{"compound": "Ir2CoNi", "system": "(100) film, about 7 Å thick", "method": "HSE06", "density of states within about 0.2 eV of the Fermi energy [states/eV per atom]": 0.434, "spin polarization near EF [%]": -5.96, "largest atomic spin magnetic moment [μ_B]": 2.229}
{"compound": "Sn3Ge8Si3", "space_group": "P1", "system": "In substituting for Si (next to 4 Ge), 1 in 6", "method": "HSE06", "energy of substitution [eV]": 0.30}
{"compound": "Ag5Au3Ti6", "space_group": "Amm2", "method": "PBEsol", "density of states within about 0.4 eV of the Fermi energy [states/eV per atom]": 0.652, "spin polarization near EF [%]": 8.43, "largest atomic spin magnetic moment [μ_B]": 0.353, "mixing energy relative to Ti3Au4 and Ti3Ag4 in the I4/mmm structure [meV/atom]": -11.04}
{"compound": "Al2NiPt(110) surface", "space_group": "Fm-3m", "system": "4.2 Å thick film", "method": "PBEsol", "vacuum work function [eV]": 4.93}
{"compound": "CoMo5Ta6(001) surface", "space_group": "Immm", "system": "20.2 Å thick film", "method": "optPBE-vdW", "remark": "doubtful: it includes the strain energy of another functional's geometry", "surface energy γ [J/m2]": 2.88}
{"compound": "Ta16Ru2C9", "space_group": "C2/m", "system": "middle pair", "method": "PET-OMAD-S (machine-learned potential)", "pairwise interaction energy ΔE_int (positive = repulsive) [eV]": -0.100}
{"compound": "CaF6Mn(010) surface", "space_group": "C2/m", "system": "14.3 Å thick film", "method": "r²SCAN+rVV10", "magnetic moment per atom [μB/atom]": 0.38}
{"compound": "C2SiZr", "space_group": "P3m1", "system": "Ta_{Zr} (site 4 of 4), x_Ta = 8.33%", "method": "PBEsol", "remark": "doubtful", "net spin magnetisation per cell [μ_B]": 0.447, "largest atomic spin magnetic moment [μ_B]": 0.043}
{"compound": "Ni4PdTi", "space_group": "F-43m", "system": "neutral C_{i}, 24 atoms per supercell, pure elements as reference", "method": "PET-OMat-S (machine-learned potential)", "formation energy [eV]": 1.59}
{"compound": "Ga3In3SeTe5", "space_group": "Cm", "method": "r²SCAN+D3(BJ)", "V/N [Å³ per atom]": 32.1}
{"compound": "SrZnO2", "space_group": "Pnma", "system": "(100) surface, 14.5 Å film", "method": "HSE06", "remark": "doubtful: the cells may differ in a second way, such as a distortion that only some of them made, so their differences needn't come from the stated change", "E_vac − E_CBM [eV]": 3.55}
{"compound": "Pt3Cu2", "space_group": "P-3m1", "system": "(10-10) surface, 7.0 Å film", "method": "HISS", "vacuum work function [eV]": 5.01}
{"compound": "HfIrSn(110) surface", "space_group": "F-43m", "system": "11.1 Å thick film", "method": "r2SCAN", "density of states within about 0.2 eV of the Fermi energy [states/eV per atom]": 0.786}
{"compound": "FeGaGe", "space_group": "Fddd", "system": "Sn substituting for Ge, 1 in 12", "method": "r2SCAN", "density of states within about 0.4 eV of the Fermi energy [states/eV per atom]": 0.446, "spin polarization near EF [%]": -14.99, "net spin magnetisation per cell [μ_B]": 18.95, "largest atomic spin magnetic moment [μ_B]": 1.927}
{"compound": "Ag4Al2La(100) surface", "space_group": "I4/mmm", "system": "10.4 Å thick film", "method": "MS-B86bl", "remark": "doubtful: it includes the strain energy of another functional's geometry", "surface energy γ [J/m2]": 1.07}
{"compound": "alpha-GeSe", "space_group": "Pnma", "system": "Sn substituting for Se, 1 in 16", "method": "PET-OMat-S (machine-learned potential)", "remark": "doubtful: it includes the strain energy of another functional's geometry", "energy of substitution [eV]": 1.87}
{"compound": "As2BaNa4(11-20) surface", "space_group": "R-3m", "system": "12.5 Å thick film", "method": "HSE06", "VBM depth below vacuum [eV]": 3.57}
{"compound": "CS2SeY4", "space_group": "P2/m", "system": "Br_{S} (site 2 of 2), site fraction 1/8", "method": "LDA", "density of states within about 0.4 eV of the Fermi energy [states/eV per atom]": 0.304}
{"compound": "Cl2CrI", "space_group": "Cmcm", "method": "r²SCAN+rVV10", "remark": "not the ground state; doubtful", "conduction-band effective mass [m_e]": 0.48}
{"compound": "HgLi2Se4Si", "space_group": "I-42m", "system": "neutral v_{Li}, supercell size: 32 atoms", "method": "LDA", "remark": "doubtful", "net spin magnetisation per cell [μ_B]": 0.003, "largest atomic spin magnetic moment [μ_B]": 0.000}
{"compound": "As3Cs2Mo3", "space_group": "P-6m2", "method": "r2SCAN", "density of states within about 0.4 eV of the Fermi energy [states/eV per atom]": 0.519}
{"compound": "C2GaZr4", "space_group": "Cmcm", "system": "Ta_{Zr} (4-fold site), site fraction 1/24", "method": "MS-PBEl", "remark": "doubtful: it includes the strain energy of another functional's geometry", "energy of substitution [eV]": 1.14}
{"compound": "CaB2H8", "space_group": "P42/m", "system": "neutral Ca vacancy, 44-atom cell, from the pure elements", "method": "HSE06", "remark": "doubtful: it includes the strain energy of another functional's geometry", "formation energy [eV]": 8.99}
{"compound": "Li2N2U", "space_group": "P-3m1", "system": "neutral v_{Li}, supercell size: 30 atoms", "method": "AM05+SOC", "density of states within about 0.4 eV of the Fermi energy [states/eV per atom]": 0.845, "net spin magnetisation per cell [μ_B]": 7.486, "largest atomic spin magnetic moment [μ_B]": 1.189, "highest atom-resolved orbital moment mL in absolute value [μ_B]": 1.469}
{"compound": "AlMnRh2(110) surface", "space_group": "Fm-3m", "system": "6.3 Å thick film", "method": "PBEsol", "surface energy γ [J/m2]": 2.29}
{"compound": "KNaHg2Br6", "space_group": "R-3", "system": "(11-20) surface, 3.6 Å film", "method": "PET-MAD-S 1.6 (machine-learned potential)", "surface energy γ [J/m2]": 0.11}
{"compound": "Sc4Au2AgGa", "space_group": "R-3m", "system": "neutral Ag vacancy, 32-atom cell, from the pure elements", "method": "rev-vdW-DF2", "remark": "doubtful: it includes the strain energy of another functional's geometry", "formation energy [eV]": 1.10}
{"compound": "IrNi2Ru4", "space_group": "P3m1", "method": "LDA", "density of states within about 0.4 eV of the Fermi energy [states/eV per atom]": 1.160}
{"compound": "GaAl7P7As", "space_group": "Cm", "system": "Sn substituting for Al (site 1 of 7), 1 in 14", "method": "HSE06", "energy of substitution [eV]": 2.42}
{"compound": "C2MoTa2V", "space_group": "P3m1", "system": "neutral C_{i}, 24 atoms per supercell, pure elements as reference", "method": "HSE06", "remark": "doubtful: it includes the strain energy of another functional's geometry", "formation energy [eV]": -0.17}
{"compound": "MnTe2S6", "space_group": "C2/m", "method": "HSEsol", "magnetic moment per atom [μB/atom]": 0.33}
{"compound": "NiRu6Ta5(001) surface", "space_group": "Immm", "system": "19.1 Å thick film", "method": "PBEsol", "density of states within about 0.2 eV of the Fermi energy [states/eV per atom]": 0.676}